Calculated properties

| Formula | Symmetry | System | Theory | Remark | Result |
|---|---|---|---|---|---|
| Ni | Fm-3m | oxygen interstitial migration, ferromagnetic state | PBEsol on rescaled RPBE geometries | the same calculation in RPBE missed its lab check on diffusivities | classical energy barrier to three-dimensional migration (no ZPE) 0.81 eV; ZPE-corrected 3D migration barrier (ZPE from RPBE) 0.80 eV |
| a-InGaZnO4 at a low density of 4.75 g/cm³ | - | O atom (neighbours Zn at 1.96 Å (which has 3 O), In at 2.09 Å (5 O), In at 2.12 Å (5 O); 3.19 Å from the defect) at interstitial H (charge -1; as H on metal; nearest metals Zn at 1.6 Å, Zn at 1.7 Å, Ga at 3.7 Å, In at 3.8 Å and Zn at 3.9 Å) | LAK on r²SCAN geometries | such values missed their lab check; a learned potential made the glass; usually not the lowest form at this charge; includes a lasting rearrangement of the glass | ¹⁷O quadrupole coupling C_Q (eQV_zz/h) 3.88 MHz; electric field gradient asymmetry parameter 0.64 |
| isolated neutral Rb–Ba atom pair | - | lowest state identified, spin-unrestricted SCF | scalar-relativistic CCSD(T) | unlike r2SCAN's | number of excess majority-spin electrons at a distance of 1.5 Å 1 |
| a-SiO2 with OH coverage of 4.1 nm⁻² | - | Co atom (in a molecule with no bond to the surface; bonded to 7 C) of intact adsorbed CoCp(CO)2, adsorbed at a surface density of 0.69 × 10¹⁴ per cm² | PBEsol ΔSCF on r²SCAN+rVV10 geometries | its lab check passed, but had no case like this; one small patch, and a learned potential made the glass; the surface is metastable, as it has a lower form; its calibration, in a metal, may not carry over; less sure for a transition metal in a compound | Co 2p3/2 binding energy (referenced to the vacuum level of the adsorbate-free surface, calibrated to one measured line) 786.20 eV |